Computed values

crystal & symmetry & system & method & formation energy from the elements [eV/atom] \\
\hline
tetragonal KNaMgSnSe4 & P-42c & - & r²SCAN+rVV10 & -1.11 \\
trigonal Pd3Au7 & P3 & - & DFT-r2SCAN & -0.07 \\
monoclinic Ta6Nb2C5As4 & P2/m & spin polarisation off & DFT-r2SCAN & -0.59 \\
Ca15HfSn16O48 & R3 & - & B3LYP & -2.36 \\
ZnGeSe3 & P2221 & - & DFT-r2SCAN & -0.52 \\
CsLiBa2Th4N3F13 & Cmmm & - & r²SCAN+rVV10 & -3.72 \\
triclinic Sr10PbBi4HfO24 & P-1 & - & DFT-r2SCAN & -2.35 \\
RbCa23BiZr3O32 & Fmm2 & - & r²SCAN0 & -3.12 \\
monoclinic RbInO2 & C2/c & - & DFT-r2SCAN & -1.55 \\
hexagonal TaIrGe & P-62m & - & DFT-r2SCAN & -0.40 \\
tetragonal Ta7W6Bi2 & P4/mmm & - & DFT-r2SCAN & -0.03 \\
cubic Ba2CaCrO6 & Fm-3m & - & r²SCAN+U & -2.63 \\
tetragonal CuAl2PN4 & I-4 & - & DFT-r2SCAN & -0.95 \\
monoclinic In(OH)2F & P21 & - & HSE06+D3 & -1.56 \\
V2Tc & Cmmm & - & DFT-r2SCAN & -0.36 \\
trigonal Sc7PbB12Bi & P3m1 & - & r²SCAN+rVV10 & -0.67 \\